First-principles data

## free-standing puckered SnSe ML with C at one Se site
rev-vdW-DF2 results
remark: one charge is never the lowest in HSE06 (negative U); its spin or shape changed in this method; such values missed their lab check
(0/−) defect level above the top of the valence band: 0.46 eV
(0/−) defect level below the bottom of the conduction band: 0.55 eV
(0/-1) charge transition level relative to the vacuum level: -4.07 eV

## gas-phase ligand exchange MoO2Br2 + Al(N(CH3)2)3 → MoO2(N(CH3)2)Br + Al(N(CH3)2)2Br
ωB97X-D3(BJ) results
new Al–Br bond length in the second product: 2.26 Å
Al–Br Mayer bond order in the second product (new bond): 1.12
Al Hirshfeld charge (product 2): 0.54 e